Compound  Space group  System  Theory  Lowest optical phonon at the zone centre (negative if imaginary) [cm⁻¹]  Mean electronic relative permittivity  Long-wavelength refractive index (mean over directions)
orthorhombic CsO  Cmce  +2.25% [010] uniaxial strain, lateral dimensions fixed  r2SCAN meta-GGA  34.15  2.998  1.732